Simulation summary

crystal	system	theory	remark	isotropic ¹¹B hyperfine coupling constant [MHz]	¹¹B anisotropic hyperfine constant b (A∥ = a + 2b) [MHz]
c-boron nitride	C substituting for B neighboring the B vacancy, charge -1, spin 1/2, about Cs symmetry, nucleus: B with 4 N at 1.51 to 1.59 Å, 1.51 Å from the atom with the most spin	r2SCAN on HSE06 geometries	in a test radical the isotropic part was over 25% off the all-electron value	-20.7	2.39